a regular As-As bond with added O near the interface of Al2O3 on As-terminated GaAs(001) (1.0 Å into the GaAs from interface 1, the upper As-terminated (001) face of GaAs against Al2O3) was studied in DFT-r2SCAN (remark: one site in one model; the passivant doesn't stay bonded at the defect; the defect moves or rebonds away from this site; includes a wider rearrangement of the stack; the same calculation in HSE06 missed its lab check), where its 0/-2 CTL relative to the GaAs VBM equals 0.40 eV.